Simulation summary

r2SCAN molecular dynamics gives the recoil ejection of Ge from the surface of bare Si0.5Ge0.5(100), with buckled dimers (p(2×2)) (kick along the outward normal to the Ge atom, which has 3 Ge-Si bonds to the surface and lies 0.05 Å below the highest atom, 1.22 nm² cell at 0 K) (remark: not checked against measurements) an outward kinetic energy of the emitted germanium atom far from the surface, estimated for a recoil of 8.459 eV of 0.64 eV.